Simulation summary

Au2HfIn (Fm-3m), (111) facet / r2SCAN / work function 4.66 eV
NbSi2P4 (P63/mmc), (0001) surface / r2SCAN / work function 5.59 eV
LaCo2Al9 (P6/mmm), (10-11) facet, spin-unpolarized / r2SCAN / work function 3.78 eV
ScSn2 (P6_222), (10-11) facet / r2SCAN / work function 4.29 eV
Ti2RuCu (P4/mmm), (111) facet / r2SCAN / work function 4.31 eV
SrRuSi2 (Cmcm), (010) facet / r2SCAN / work function 4.65 eV
Y3Ni2 (C2/m), (20-3) facet / r2SCAN / work function 2.82 eV
Ca5AlSiSb (Ima2), (100) surface / r2SCAN / work function 3.70 eV
TaIr2 (Pnma), (001) facet / r2SCAN / work function 4.04 eV
Ca4YSb3 (P-31m), (0001) surface / r2SCAN / work function 2.03 eV
Sc3O4 (Cmcm), (023) facet / r2SCAN / work function 3.12 eV
Ti2MnCu2Hg2 (I4/mmm), (001) facet / r2SCAN / work function 4.36 eV
SnTaS2 (R-3m), (0001) facet / r²SCAN+rVV10 / work function 6.03 eV
CsSc3Th2Se6 (P-3m1), (0001) facet / r2SCAN / work function 1.87 eV
RhBiSb (P2_1/c), (11-1) facet / r2SCAN / work function 4.19 eV
V3Ni9Cu2 (Cmmm), (010) surface / r2SCAN / work function 4.61 eV
BaLaPd4Si4 (P4/mmm), (001) facet / r2SCAN / work function 1.39 eV
CsIr2Si2 (I4/mmm), (001) facet / r²SCAN+rVV10 / work function 1.17 eV
Sr3Mg3Al8 (Immm), (123) surface / r2SCAN / work function 3.56 eV
MnAuS2 (P6_3/mmc), (21-30) facet / r2SCAN / work function 5.31 eV
TaPt (P4/nmm), (111) facet / r2SCAN / work function 4.32 eV
La3CBi (Pnma), (111) facet / r2SCAN / work function 2.70 eV
TiV2Tc2 (P4/mmm), (103) facet / r2SCAN / work function 4.16 eV
Ho2ScHfRe6Os2 (P3m1), (11-20) facet / PBEsol / work function 4.14 eV